crystal; space group; system; theory; remark; P 2p core-level shift relative to the perfect crystal [eV]; ΔE_B(P 2p) due to final-state effects (vs. the pristine host) [eV]
zinc-blende indium(III) phosphide; F-43m; Rh_In, charge +2, atom: P with 1 Rh at 2.27 Å and 3 In at 2.65 Å, 2.3 Å from the defect; r2SCAN ΔSCF; "such values missed their lab check, which had only other elements; one k-point can split like atoms by about 0.3 eV; less sure, as charge may have moved towards the hole"; 0.91; -0.28